SnS2 (R-3m) by r2SCAN and r2SCAN+rVV10 → total (electronic + ionic) dielectric constant 12.9; vs experiment: SnS2 (P-3m1): static permittivity = 17.8 (in the basal plane, infrared reflectivity)
GaI3O9 (P63, #173) by r2SCAN → total (electronic + ionic) dielectric constant 8.1
zircon-type HoPO4 by r2SCAN → total (electronic + ionic) dielectric constant 8.4
fairfieldite (Ca2Mn(PO4)2·2H2O) by r2SCAN+U and HSE06 → total (electronic + ionic) dielectric constant 8.1
AgFeF4 (Cmcm) by r2SCAN+U and HSE06 → total (electronic + ionic) dielectric constant 8.8
SrHfB2O6 (R-3, #148) by r2SCAN → total (electronic + ionic) dielectric constant 10.8
B1 SrO by r2SCAN → total (electronic + ionic) dielectric constant 17.0; vs experiment: static permittivity = 13
MnSb2F12 (P-1) by PBEsol+U → total (electronic + ionic) dielectric constant 4.5